Simulation summary

compound & symmetry & case & theory & result \\
\hline
SnSiGeO6 & P1 & -4.5% biaxial strain in the (001) plane, other dimensions held & GGA-PBE & calculated direct gap E$_g$,dir 3.051 eV \\
zinc-blende Si$_{0.5}$Ge$_{0.5}$ & - & - & rSCAN & V/N 21.3 Å3/atom \\